Calculated properties

rhombohedral Pb2Hf7O16 (lead hafnium oxide) (R-3), sheared by +5.4% between the [1-100] and [0001] axes / hybrid DFT (HSE06) / average nearest-neighbor distance: 2.099 Å / min. O–1NN distance: 2.015 Å / first-shell O bond distance (max.): 2.771 Å